Compound & Symmetry & Theory & Remark & Highest Γ-point phonon frequency [cm⁻¹] \\
\hline
marcasite FeTe2 & Pnnm & DFT (r2SCAN) & without LO-TO splitting & 270 \\